Computed values

Q: What does a collision-limit estimate on r²SCAN-D4//PBE0-D3(BJ) give for the gas-phase reaction AlH2(OEt) → AlH(OEt) + H (remark: not checked against measurements)?
A: The log10 of the upper limit to the high-pressure-limit rate constant (s⁻¹) at 200 °C is -20.3, the log10 of the upper limit to the high-pressure-limit rate constant (s⁻¹) at 300 °C is -13.9 and the log10 of the upper limit to the high-pressure-limit rate constant (s⁻¹) at 400 °C is -9.3.

Q: What does ωB97X-D3(BJ) give for gaseous HOF⁺ (doublet, cation of: hypofluorous acid)?
A: The internuclear separation R(O–H) is 1.017 Å, the internuclear separation R(O–F) is 1.289 Å and the angle between the O–F and O–H bonds is 105 degrees.

Q: What does ωB97X-D3(BJ) give for the gas-phase abstraction Zn(C2H5)2 + CH3 → Zn(CH3CH)(C2H5) + CH4?
A: The ΔS‡ (298 K, 1 bar, doublet path, vs. separated reactants) is -126.5 J/(mol K) and the ΔE_ZPE (doublet TS minus separated reactants) is -3.1 kJ mol⁻¹.

Task: estimate the RPBE result for B₂H₆ on θ = 0.5 ML O (threefold hollows, 2×1) on Mo(110) (molecularly adsorbed at 0.89 per nm²) (remark: not checked against measurements; at best metastable, as a reacted form is lower in r2SCAN+rVV10).
Answer: energy of adsorption, negative when adsorption is favorable -0.03 eV

Q: What does TASK on r²SCAN geometries give for P-doped SiGe (F-43m, 7.3×10²⁰ cm⁻³, 3.12% of Si sites substituted) (chemically ordered alloy, periodic neutral impurities, r2SCAN lattice of the undoped host, spin-orbit coupling neglected) (remark: not checked against measurements)?
A: The conduction valley offset ΔEL from the band edge (undoped host) is 0.541 eV and the doping-induced shift of the L valley relative to the conduction band edge is -0.021 eV.

Q: What does r2SCAN give for (Sr, Hf)-codoped w-AlN with Sr on 4.17% and Hf on 4.17% of cation sites (zero pressure, one Al₄₄Sr₂Hf₂N₄₈ SQS, single-domain state) (remark: the same calculation in r2SCAN+rVV10 missed its lab check)?
A: The 33 component of the piezoelectric strain tensor d is 6.9 pm/V, the 31 component of the piezoelectric strain tensor d is -2.7 pm/V, the 15 component of the piezoelectric strain tensor d is -3.1 pm/V and the d33,f with in-plane substrate clamping, along c is 5.04 pm/V.

Task: estimate the r²SCAN on r²SCAN+rVV10 geometries result for a Cl atom (bonded to 3 Rh of the surface) of reacted SiMe2Cl2 (split into C2H6ClSi (on Rh) and Cl (on Rh)) on bare Rh(111) (coverage 1.01 per nm²) (remark: other products may be lower).
Answer: ground-state partial charge on Cl from Bader analysis -0.42 e, net Bader charge of the core-ionized chlorine atom, core-hole charge included -0.02 e and screening electrons gained by the adsorbate with the core hole (Bader count, which overstates charge transfer) 0.65

Q: What does LAK give for ScCuSi (P6̄2m, hexagonal) (cell and coordinates from the r²SCAN meta-GGA)?
A: The Sharvin conductance per unit area through the (0001) plane is 0.224 ×10¹⁵ S/m², the Sharvin conductance per unit area through the (101̄0) plane is 0.134 ×10¹⁵ S/m², the Sharvin conductance per unit area through the (112̄0) plane is 0.130 ×10¹⁵ S/m² and the Sharvin conductance per unit area through the (101̄1) plane is 0.202 ×10¹⁵ S/m².

Task: estimate the scalar-relativistic r²SCAN result for an isolated pair of neutral F and Bi atoms (lowest electronic state found, the interaction energy over the bare nuclei's repulsion) (remark: not checked against measurements; lacks spin-orbit coupling, which matters here).
Answer: screening function φ(1.5 Å) 0.000469, screening function φ(1.6 Å) -1.66e-05 and screening function φ(1.8 Å) -0.000548

Task: estimate the PBE0-D3(BJ)//ωB97X-D3(BJ) result for the production of CF₃⁻ plus CF₂I by dissociative attachment of a free electron to vapor-phase C₂F₅I (parent molecule: pentafluoroiodoethane) (remark: not checked against measurements).
Answer: thermochemical threshold at 0 K 2.12 eV

Q: What does r2SCAN give for Re_{Hf} in monoclinic hafnium(IV) oxide (P2₁/c, monoclinic) (M_tot = 0 μ_B at q = -3, M_tot = 1 μ_B at q = -4, metastable state at q = -3) (remark: one charge is never the lowest (negative U); a lower electronic state was found; such energies were too low in their lab check)?
A: The classical (Franck-Condon) emission energy for radiative electron capture at charge -3 is 0.16 eV and the vertical optical ionization energy, electron to the conduction band, initial charge state -4 is 2.04 eV.

Task: estimate the ωB97M-V//ωB97X-D3(BJ) result for the gas-phase dissociation SnH3Et⁻ → SnH2Et⁻ + H (remark: not checked against measurements; the ion is at best metastable).
Answer: dissociation energy at 0 K 0.87 eV